Simulation summary

Formula & Space group & System & Theory & Remark & Result \\
\hline
amorphous SiO2 surface with Si-CH3 species at an areal density of 4.1 nm⁻² & - & surface Si atom (bonded to 3 O, and to C of the adsorbate; 1.9 Å below the adsorbate-free surface's top heavy atom) beside reacted 3-hexyne (turned into C7H13 (with CH3 from the slab, on Si)), areal coverage of 0.69 per square nanometer & r2SCAN+rVV10 & one small patch, and a learned potential made the glass; other products may be lower & Si-O bond length (min) 1.62 Å; largest bond length d(Si–O) 1.66 Å; silicon–carbon bond distance to the adsorbate 1.84 Å \\
beta-Si3N4 & - & Ge(Si)–H(i) complex, charge +1, C1 symmetry, local vibrational mode: the highest of 4, mainly a stretch of N-H & RPBE at r2SCAN's lattice & rough, as the stretch pulls hard on its neighbours & ω_harm 2405 cm⁻¹ \\
cubic Ir & No. 225 & P bound to a monovacancy, P coordination: 12 Ir, incl. E_f(vacancy), P source: PH3, H2 released & RPBE on rescaled r2SCAN geometries & not checked against measurements & heat of solution without zero-point correction 1.28 eV; heat of solution with the ZPE correction calculated in r2SCAN 1.08 eV \\
non-crystalline In–Ga–Zn oxide with [In]:[Ga]:[Zn] = 4:2:3 & - & 12 O atoms (those within 4 Å of the defect) at an O vacancy (charge 0; the missing O was bonded to 2 In and 2 Ga; nearest metals Ga at 1.5 Å, Ga at 1.9 Å, In at 2.4 Å, In at 2.5 Å and Zn at 3.5 Å) & r²SCAN & not checked against measurements; a learned potential made the glass; it may ionize in a larger cell & mean O 1s binding energy shift in the initial-state approximation, relative to the same atoms without the defect 0.04 eV \\
a-HfO2 with 6.7 F/nm² & - & reaction HfH2* + 2 F* → Hf vacancy + HfH2F2(g) at a top Hf atom (originally bonded to 5 F and 1 O), 1.19 nm² supercell & RPBE//r2SCAN+rVV10 & not checked against measurements; one patch of a glass that a learned potential made; the surface is metastable, as it has a lower form & ΔE_des of the etch product 2.15 eV \\
Ti(CH2)Cl3 on the Al-terminated (110) surface of Al3Ti & - & - & rev-vdW-DF2 & some starts fell apart, so it may be short-lived & r_max(Ti–Cl), adsorbate-internal bonds 2.53 Å \\
SiH3OC(CH3)(CHC(CH3)(O)) adsorbed on Ru/Si-terminated CsCl-type RuSi(110) & - & - & rev-vdW-DF2 & a lower, chelated state may have been missed & change in zero-point energy upon adsorption -0.07 eV; net QTAIM charge on the adsorbate -0.79 e; work function change upon adsorption at one adsorbate per 0.97 nm² -0.77 eV; highest harmonic vibrational frequency of the adsorbate 3051 cm⁻¹ \\
HCOOH adsorbate on dimerized Si0.5Ge0.5(100), 2×1 reconstruction, every dimer atom carrying exactly one H & - & intact molecule, surface coverage 0.82 nm^-2 & HSE06-D3//r2SCAN+rVV10 & not checked against measurements; one random arrangement of the alloy; at best metastable, as a reacted form is lower in r2SCAN+rVV10 & adsorption energy (negative if bound) -0.33 eV \\
attack of aqueous F⁻ that breaks the Si–Si bond of the SiGe cluster model SiH2(OH)-Si(SiH3)2GeH3 & - & 3 additional explicit water molecules, 1 M etchant, associative mechanism & LC-ωPBE-D3(BJ)/SMD//B3LYP-D4 & this method missed its lab check & Gibbs energy of activation at 25 °C taken as the largest increase from the reactants or any preceding minimum 48.5 kJ mol⁻¹; common logarithm of the transition-state theory (TST) rate per bond per second in 1 molar etchant at 25 °C 4.3 \\
wurtzite AlN with Zn on 4.17% of the cation sites and Hf on 4.17% of the cation sites & - & stress-free, one quasi-random Al44Zn2Hf2N48 cell & GGA-PBEsol & not checked against measurements & a-axis length 3.139 Å; c-axis lattice parameter 5.003 Å \\
Ge & - & Ru(Ge) & HSE & - & shortest Ru–Ge separation, defect charge 0 2.38 Å; off-center displacement of Ru (charge state 0) 0.08 Å; shortest Ru–Ge separation, defect charge -1 2.35 Å; off-center displacement of Ru (charge state -1) 0.10 Å \\
hydrogen interstitial in a-InGaZnO4 & - & model 6 (168 atoms/cell) & HISS + transition-state theory with r2SCAN prefactors & a learned potential made the glass; the activation energy is too high, to judge by measurements & base-10 logarithm of the defect diffusivity in cm²/s at 100 °C in the +1 charge state -19.7; base-10 logarithm of the defect diffusivity in cm²/s at 200 °C in the +1 charge state -15.9; base-10 logarithm of the defect diffusivity in cm²/s at 300 °C in the +1 charge state -13.4; base-10 logarithm of the defect diffusivity in cm²/s at 400 °C in the +1 charge state -11.6 \\
rutile SnO2 & P42/mnm & interstitial Co, in the lowest form on its migration path & HSE & the supercell may bias an open shell's anisotropy; not checked against measurements & lowest principal value of the force dipole tensor at defect charge q = +2, Fermi level at the top of the valence band (positive when it dilates the crystal) 5.0 eV; middle principal elastic dipole moment at charge +2, Fermi level at VBM (sign convention: positive expands the crystal) 9.7 eV; largest eigenvalue of the defect force-dipole tensor at charge +2, with the Fermi level at the valence band edge (positive when the defect expands the lattice) 15.9 eV \\
SrTiO3 (perovskite, 4 f.u. cell, 1 Hf in place of Ti) & - & (001) epilayer with -3% biaxial strain, sp. gr. P4, pseudocubic a ≤ b & GGA-PBEsol & not checked against measurements; for one orientation of the dopants; omits the quantum motion that keeps real SrTiO3 non-polar; includes local shifts around the defects & average a-axis polar displacement of titanium atoms 0.000 Å; average polar shift of Ti in the b direction 0.000 Å; average c-axis polar displacement of titanium atoms 0.119 Å \\
monoclinic Ga2O3 & - & H(i), charge +1, Cs symmetry, atom: the defect's H, with 1 O as neighbours & r²SCAN & - & H···A distance (A = nearest acceptor faced by O–H, here O) 1.42 Å; O···O distance to the nearest acceptor that the O–H bond points toward 2.48 Å; θ(O-H...O) to the closest acceptor in front of the O-H bond 180 degrees \\
amorphous In-Ga-Zn oxide (In:Ga:Zn = 1:1:4) & - & Zn atom (bonded to 4 O; 3.92 Å from the defect) at an O vacancy holding two H (charge +2; as one H on metal and a hydroxyl; the missing O was bonded to 4 Zn; nearest metals Zn at 2.0 Å, Zn at 2.3 Å, Zn at 2.3 Å, Zn at 2.3 Å and Zn at 3.5 Å) & LAK on r2SCAN geometries & such values missed their lab check; a learned potential made the glass & ⁶⁷Zn quadrupolar coupling constant C_Q -16.7 MHz \\
SiH adsorbed on Co(0001) & - & - & rev-vdW-DF2 & - & net QTAIM charge on the adsorbate 0.34 e; work function change upon adsorption at one adsorbate per 0.85 nm² -0.21 eV; highest harmonic vibrational frequency of the adsorbate 2088 cm⁻¹ \\
gaseous Rh(CO)(NO) & - & name: carbonyl(nitrosyl)rhodium & ωB97X-D3(BJ) & - & zero point energy (ZPE) 0.417 eV; min. harmonic vib. freq. 79 cm⁻¹; max. harmonic vib. freq. 2142 cm⁻¹ \\
defect complex V_O + 2 H near the heterointerface of an amorphous Al2O3 film on amorphous InGaZn4O7 & - & z = 6.4 Å into amorphous InGaZn4O7, with z = 0 at interface 1 & TASK & one site in one model; the passivant doesn't stay bonded at the defect; a nearby site is lower; a lower state of another sort isn't counted; includes a wider rearrangement of the stack; the same calculation in HSE06 missed its lab check & (+4/+2) charge transition level above the VBM of amorphous InGaZn4O7 1.25 eV \\
an isolated pair of neutral Rh and Cs atoms & - & lowest electronic state found, relative to the separate atoms & scalar-relativistic ωB97M-V & not checked against measurements & E_int at R = 0.8 Å 681.9 eV; E_int at R = 0.9 Å 434.1 eV; E_int at R = 1 Å 274.4 eV; E_int at R = 1.1 Å 172.4 eV; E_int at R = 1.2 Å 108.2 eV; E_int at R = 1.3 Å 67.78 eV \\
SiGe (F-43m) with Ga on 0.926% of the Si sites (2.2×10²⁰ cm⁻³) & - & ordered alloy, periodic array of neutral dopants, at the undoped r2SCAN lattice, no spin-orbit coupling & TASK on r2SCAN geometries & not checked against measurements & EV(doped) − EV(undoped) with the host cores aligned 0.046 eV; spectral weight retained by the valence band edge 97 %; projection of the VBM state onto Ga 1.3 %; energy shift of the bottom of the conduction band on doping, with the cores of the host atoms lined up 0.018 eV; CBM spectral weight 99 %; Ga contribution to the conduction band minimum 0.3 % \\
amorphous Ga-Zn oxide (Ga:Zn = 2:1) & - & O atom (bonded to 2 Ga and 1 Zn; 3.65 Å from the defect) at interstitial H (charge -1; as a hydroxyl; nearest metals Zn at 2.6 Å, Zn at 2.6 Å, Zn at 2.6 Å, Zn at 2.7 Å and Zn at 2.7 Å) & HSE06 on r2SCAN geometries & such values missed their lab check; a learned potential made the glass; metals trap two of the electrons, and in HSE06 such forms are almost never as stable as charge +1; includes a lasting rearrangement of the glass & ¹⁷O quadrupole coupling constant (C_Q) 5.87 MHz \\
m-phase HfO2(001) on an amorphous SiO2 layer & - & O atom (bonded to 2 Si at 1.61 to 1.62 Å with an angle of 129°; 4.8 Å from the defect's centre; 6.1 Å into the amorphous SiO2 from the interface) at interstitial H (charge -1; 5.2 Å into the amorphous SiO2 from the interface) in a stack & r2SCAN ΔSCF on HSE06 geometries & atoms' shifts narrowly missed their lab check; one small model of the interface; includes this model's interface dipole & EB(O 1s) − mean EB(O 1s, interior of defect-free monoclinic HfO2) 1.14 eV \\
second intermediate in the aqueous cleavage of the In-O bond of In(OH)2(H2O)-OZn(OH)(H2O)2 (a cluster model of an oxide of In, Ga, Zn or Sn, such as IGZO or ITO) by HCl & - & 3 further explicit waters, etchant at 1 mol/L, its parts already together, a path on which the metal first binds the new group; at this point: with the bond whole and a new group other than water on the metal & B3LYP-D4/C-PCM & - & In–O distance to the leaving group 2.500 Å; d(In–Cl) of the new bond 2.479 Å; new bond–leaving group bond angle 176 degrees \\
amorphous In-Ga-Zn oxide (In:Ga:Zn = 3:2:1) & - & Ga atom (bonded to 4 O at 1.81 to 1.86 Å), defect-free, quenched sample 1 & r2SCAN with semicore states & such values missed their lab check; a learned potential made the glass & ⁷¹Ga quadrupolar coupling constant C_Q 12.5 MHz \\
surface-bound TiI2 on (210)-oriented TiSi (silicon termination, axial lengths b < c < a) & - & - & rev-vdW-DF2 & this method missed its lab check & energy of formation from Ti(s), HI(g) and H2(g) -4.05 eV \\
gaseous [InF3]2 & - & name: indium trifluoride dimer & B2GP-PLYP-D3(BJ)//ωB97X-D3(BJ) & not checked against measurements & VIE 14.16 eV; adiabatic IE with rearrangement upon ionization 12.25 eV; vertical electron affinity EA_v 1.92 eV; adiabatic electron affinity including structural rearrangement of the anion 3.02 eV; vertical detachment energy (VDE) of the structurally rearranged anion 4.93 eV \\
Se_i (within the layer) in free-standing single-layer GaSe & - & - & HSE & such values missed their lab check & transition level ε(0/-) measured from the VBM 2.90 eV; transition level ε(0/-) measured down from the CBM -0.06 eV; position of the 0/-1 defect transition level relative to E_vac -3.41 eV; transition level ε(-/2-) measured from the VBM 3.04 eV; transition level ε(-/2-) measured down from the CBM -0.19 eV; position of the -1/-2 defect transition level relative to E_vac -3.27 eV \\
hexagonal ScCuGe & No. 189 & cell and coordinates from the r²SCAN meta-GGA & LAK + Boltzmann transport with a constant relaxation time & the same calculation in r2SCAN missed its lab check on Hall coefficients for a constant mean free path; the mean Hall coefficient's sign depends on the scattering that is assumed; so anisotropic that a polycrystal's value can lie far from the mean & ordinary low-field Hall coefficient RH for B ∥ a at 295 K (negative for electrons) -10.8 ×10⁻¹⁰ m³/C; low-field ordinary RH (295 K, H ∥ c) 45.5 ×10⁻¹⁰ m³/C; direction-averaged ordinary low-field Hall coefficient RH at 295 K (negative for electrons) 8.00 ×10⁻¹⁰ m³/C \\
TaBr* + H* → Ta* + HBr* on Al3Ta (110), Al-terminated surface & - & - & rev-vdW-DF2 & this method puts whole depositions too far uphill & reaction energy with each species adsorbed separately 2.07 eV \\
Au + NH3 dissociation channel of the isolated Au(NH3) molecule & - & - & CCSD(T)//ωB97X-D3(BJ) & not checked against measurements & bond dissociation energy D_0 0.52 eV \\
clean (110) surface of tungsten & - & reaction MoCl5 → MoCl4* + Cl* at a full inhibitor layer of aniline (bound by aniline → C6H6N* + ½ H2; 2.0 per nm²), less one molecule per cell,, in-plane cell area 1.48 nm², pressure of the gas 10 Pa & transition-state theory on rev-vdW-DF2//r2SCAN+rVV10 & not checked against measurements; the product can fall back, so it assumes a further step that takes 1 s; with estimated vibrations & log10 of the net rate per site in s⁻¹ at 250 °C, ignoring competing reactions 1.8; log10 of the net rate per site in s⁻¹ at 400 °C, ignoring competing reactions 1.6; log10 of the net rate per site in s⁻¹ at 550 °C, ignoring competing reactions 1.5 \\